Simulation summary

Crystal, Space group, System, Functional, Remark, Result
GeSb₂S₄, "R3m, No. 160", "Pb(Sb) (site 1 of 2), 1 of 8 replaced", LDA, -, substitution energy -0.52 eV
CaMg7Si4, P-43m, "Al substituting for Mg (site 1 of 3), 1 in 14", revPBE+D3(BJ), doubtful: it includes the strain energy of another functional's geometry, substitution energy 0.69 eV
Pt₃Pd₃GeSi₂, "P31m, No. 157", "neutral Si(Pd), pure-element reservoirs, 27-atom supercell", PET-OMAD-S (machine-learned potential), -, energy of formation 1.20 eV
WC-type VN, P-6m2, "(11-20) surface, 5.4 Å film", PBEsol, -, mean nearest-neighbor separation 1.944 Å; slab thickness d between the centres of the outermost atoms 3.858 Å; shortest interatomic distance 1.888 Å